First-principles data

Formula & Space group & Case & Theory & Remark & Surface energy σ [J m-2] \\
\hline
rhombohedral Ca$_7$GeTe$_8$F$_{48}$ & R3m, rhombohedral & (01$\bar{1}$2) slab & DFT (r2SCAN) & - & 0.21 \\
monoclinic CaBiZnVO$_6$ & P2$_1$, monoclinic & (012) slab & DFT (r2SCAN) & - & 0.73 \\
orthorhombic Hf$_2$ON$_2$ & Pnma, orthorhombic & (010) slab & DFT (r2SCAN) & - & 1.18 \\
triclinic GdAgHg$_7$Cd$_3$Te$_4$Se$_8$ & P1, triclinic & (310) slab & r2SCAN+rVV10 & - & 0.30 \\
rhombohedral Pt$_3$Te$_8$ & R$\bar{3}$, rhombohedral & (11$\bar{2}$0) slab & RPBE & - & 0.11 \\
Ag7Hg4AlSn3TcTe8Se8 & P1 & (001) surface & r2SCAN+rVV10 & - & 0.34 \\
Ti4GeSi3 & P21/m & (012) surface & DFT (r2SCAN) & - & 1.74 \\
cubic BaLa$_{27}$As$_{26}$ & Pm$\bar{3}$m, cubic & (111) slab & r2SCAN+rVV10 & perhaps lowered by a distortion & 0.85 \\
LiSrCuGeSe4 & I-4 & (100) surface & DFT (r2SCAN) & - & 0.36 \\
monoclinic Pt$_2$BP$_7$F$_{24}$ & Pm, monoclinic & (031) slab & r2SCAN+rVV10 & - & 0.11 \\
orthorhombic Ta$_3$Be$_2$Si & Pnma, orthorhombic & (110) slab & DFT (r2SCAN) & - & 3.19 \\
trigonal NiAlSi & P3m1, trigonal & (0001) slab, spin-restricted & DFT (r2SCAN) & - & 1.59 \\